TaCl5/cubic TaN(100) adsorption system (bare surface, distorted), coverage 0.65 per nm², intact by rev-vdW-DF2 (remark: the thin slab distorts; the surface is metastable, as it has a lower form) => shortest bond from adsorbate Ta to surface Ta 2.89 Å
polar orthorhombic (space group No. 29) HfO2 co-substituted with Gd (6.25% of cation sites) and Ti (3.12% of cation sites) plus compensating O-site vacancies (1.56% of O sites), stress-free, one quasi-random Hf29Gd2TiO63 cell, single domain, axis 1 the long one and 3 along the polarization as counted from fluorite by LDA (remark: not checked against measurements) => piezoelectric constant d33 -2.1 pm/V, piezoelectric constant d31 -1.0 pm/V, piezoelectric constant d32 -1.8 pm/V, piezoelectric constant d15 -0.8 pm/V, piezoelectric constant d24 9.2 pm/V, piezoelectric constant d33,f of a clamped film (along c) -3.04 pm/V